{"compound": "4H-SiC", "system": "(Nᵢ–Ti_Si) defect complex, 4H polytype, charge 0, spin 1/2, on the quasi-cubic site of Si, about Cs symmetry, nucleus: Ti with 1 N at 1.92 Å and 4 C at 2.01 to 2.06 Å, part of the defect, 1.92 Å from the atom with the most spin", "method": "PBEsol on HSE06 geometries", "remark": "not checked against measurements", "C_Q(⁴⁷Ti) [MHz]": -47.6}
{"compound": "diamond (C)", "system": "point defect Ti_C, charge +1, spin 1/2, about C1 symmetry, nucleus: Ti with 12 C at 1.81 to 2.61 Å, part of the defect and with the most spin", "method": "DD-PBE0 on HSE06 geometries", "remark": "not checked against measurements", "C_Q(⁴⁷Ti) [MHz]": 21.9}
{"compound": "monoclinic ZrO₂", "system": "(Ti_Zr–Ga_Zr) defect complex, charge 0, spin 1/2, about C1 symmetry, nucleus: Ti with 7 O at 1.85 to 2.48 Å, part of the defect, 1.96 Å from the atom with the most spin", "method": "r2SCAN on HSE06 geometries", "remark": "not checked against measurements; a lower, rearranged state exists", "C_Q(⁴⁷Ti) [MHz]": 24.4}
{"compound": "c-In₂O₃", "system": "(Ti_In–N_O) defect complex, charge +1, spin 1/2, on the In site with 6 O at a mean 2.19 Å, about C1 symmetry, nucleus: Ti with 5 O at 1.90 to 2.19 Å and 1 N at 2.02 Å, part of the defect, 2.02 Å from the atom with the most spin", "method": "HSE06", "remark": "not checked against measurements; this charge is never the stable one", "C_Q(⁴⁷Ti) [MHz]": -23.6, "η_Q": 0.13}
{"compound": "polar orthorhombic HfO₂", "space_group": "Pca2₁, no. 29", "system": "(Y_Hf–Ti_Hf) defect complex, charge 0, spin 1/2, about C1 symmetry, nucleus: Ti with 7 O at 1.88 to 2.29 Å, part of the defect, 2.15 Å from the atom with the most spin", "method": "PBEsol on HSE06 geometries", "remark": "not checked against measurements; a lower, rearranged state exists; the electron may be partly the host's own; the sign means little, as η is near 1", "C_Q(⁴⁷Ti) [MHz]": 32.1}
{"compound": "wurtzite AlN", "space_group": "P63mc", "system": "Ti on Al's site next to Zn on Al's site, charge +1, spin 1/2, about Cs symmetry, nucleus: Ti with 4 N at 1.89 to 1.93 Å, part of the defect, 4.95 Å from the atom with the most spin", "method": "HSE06", "remark": "not checked against measurements", "C_Q(⁴⁷Ti) [MHz]": 11.6, "η_Q": 0.35}